{"formula": "B-doped rocksalt Al0.67Sc0.33N with 2.08% of the cation sites substituted", "case": "stress-free, Al31Sc16BN48 SQS supercell, one configuration", "xc": "r2SCAN+rVV10", "remark": "the same calculation in HSE06 missed its lab check", "computed electronic band gap (counting any defect levels) [eV]": 1.85}
{"formula": "an antiparallel bilayer of WSe2 in AbA BaB stacking", "case": "sites lettered from the bottom, anions in capitals", "xc": "HSE06 on r2SCAN+rVV10 geometries", "remark": "not checked against measurements", "computed electronic band gap [eV]": 1.93}
{"formula": "Yb-substituted GaN in the layered hexagonal phase, kept flat, with Yb at 25% cation-site occupancy", "case": "stress-free, Ga36Yb12N48 SQS supercell, one configuration", "xc": "LDA", "remark": "the same calculation in HSE06 missed its lab check; 4f levels left out", "computed electronic band gap (counting any defect levels) [eV]": 1.34}
{"formula": "Sc-doped m-HfO2 (space group P21/c), 6.25 cat.% Sc, with 1.56% compensating and 1.56% uncompensated vacancies on the O sites", "case": "stress-free, Hf30Sc2O62 SQS supercell, one configuration", "xc": "HSE06", "remark": "not checked against measurements", "computed electronic band gap (counting any defect levels) [eV]": 2.67}
{"formula": "Be-substituted wurtzite ZnO (50% cation-site substitution)", "case": "fully relaxed, one Zn24Be24O48 SQS, uniform switching through the layered hexagonal (P6_3/mmc) structure", "xc": "HSE06 on r2SCAN+rVV10 geometries", "computed electronic band gap (at the transition state) [eV]": 4.31}
{"formula": "Pca2₁ Hf0.5Zr0.5O2 with 6.25% Si on the cation sites", "case": "(001) layer under equibiaxial strain of -2%, one Hf15Zr15Si2O64 special quasi-random cell, domain-wall-free switching with interchange of spacer and polar sublayers", "xc": "HSE06 on r2SCAN+rVV10 geometries", "computed electronic band gap (at the transition state) [eV]": 5.87}
{"formula": "polar Ab Bc configuration of parallel bilayer BN", "case": "biaxial strain ε = -1%, site order: bottom to top, uppercase = anion", "xc": "HSE06 on r2SCAN+rVV10 geometries", "remark": "not checked against measurements; the conduction edge is a shallow state that may depend on the vacuum's width", "computed electronic band gap [eV]": 5.72}
{"formula": "rock salt Ga0.75Sc0.25N with B on 4.17% of the cation sites", "case": "stress-free, one quasi-random Ga34Sc12B2N48 cell", "xc": "HSE06 on r2SCAN+rVV10 geometries", "remark": "this method missed its lab check", "computed electronic band gap (counting any defect levels) [eV]": 2.91}
{"formula": "B-substituted wurtzite Al0.67Sc0.33N (8.33% cation-site substitution)", "case": "stress-free, Al28Sc16B4N48 SQS supercell, one configuration", "xc": "HSE06 on r2SCAN+rVV10 geometries", "remark": "this method missed its lab check", "computed electronic band gap (counting any defect levels) [eV]": 3.64}
{"formula": "wurtzite GaN with Sc on 8.33% of the cation sites", "case": "(0001) film at 0% biaxial strain, one quasi-random Ga44Sc4N48 cell", "xc": "HSE06 on r2SCAN+rVV10 geometries", "remark": "this method missed its lab check", "computed electronic band gap (counting any defect levels) [eV]": 3.43}
{"formula": "Lu-substituted wurtzite Al0.83Sc0.17N (4.17% cation-site substitution)", "case": "stress-free, Al38Sc8Lu2N48 SQS supercell, one configuration", "xc": "r2SCAN", "remark": "the same calculation in HSE06 missed its lab check", "computed electronic band gap (counting any defect levels) [eV]": 4.20}
{"formula": "antipolar orthorhombic Pbca HfO2 with a gadolinium cation fraction of 6.25% and a compensating oxygen-vacancy concentration of 1.56% of O sites", "case": "stress-free, Hf30Gd2O63 SQS supercell, one configuration", "xc": "HSE06 on r2SCAN+rVV10 geometries", "remark": "not checked against measurements; 4f levels left out", "computed electronic band gap (counting any defect levels) [eV]": 5.56}